Calculated properties

formula, space group, case, theory, remark, result
In₆Ga₂PtO₈, Fm3̄m, "Pb_In center, 1/12 substitution", r2SCAN+rVV10, "doubtful: the moment doesn't fit the electron count, so bands are partly filled on this k-mesh", total magnetic moment per cell 0.556 μ_B; max. atomic spin moment ms 0.065 μ_B
HfTi₂Pt₄Sb₄, I4̄2m, "Nb_Ti center, 1/8 substitution", r2SCAN meta-GGA, "doubtful: the moment doesn't fit the electron count, so bands are partly filled on this k-mesh", total magnetic moment per cell 0.748 μ_B; max. atomic spin moment ms 0.440 μ_B
GeBi2Te4, R-3m, "Pd substituting for Ge, 1 in 4", rVV10, "doubtful: the moment doesn't fit the electron count, so bands are partly filled on this k-mesh", total magnetic moment per cell 0.551 μ_B; max. atomic spin moment ms 0.166 μ_B
Hf2ZrTiS8, P3m1, "neutral S vacancy (site 1 of 8), 36-atom cell", DFT-LDA, doubtful, total magnetic moment per cell 0.001 μ_B
CaMg₂S₃, P3̄m1, "V_Ca⁰ center, calculated in a cell of 24 atoms", r2SCAN meta-GGA, "doubtful: the moment doesn't fit the electron count, so bands are partly filled on this k-mesh", total magnetic moment per cell 1.864 μ_B; max. atomic spin moment ms 0.198 μ_B
LiLuC₂O₆, R3̄, "Ba_Lu center, 1/4 substitution", DFT-LDA, -, total magnetic moment per cell 0.911 μ_B; max. atomic spin moment ms 0.045 μ_B
alpha-Zn₃V₂O₈, -, "Co_Zn center (site 1 of 2), 1/6 substitution", r2SCAN meta-GGA, -, total magnetic moment per cell 3 μ_B; max. atomic spin moment ms 2.598 μ_B
Ga₅AlN₆, Pmm2, "V_Al⁰ center, calculated in a cell of 48 atoms", DFT (PBEsol), -, total magnetic moment per cell 3 μ_B; max. atomic spin moment ms 0.491 μ_B